First-principles data

With DFT (PBE), we obtain for Hf2N2S (P6_3/mmc) a bulk elastic modulus of 170 GPa.

Calculations on AgAl (P-6m2) (+0.8% uniaxial strain along [0001]) with DFT (PBEsol) (remark: doubtful) yield an E_strain of 0.569 meV/atom.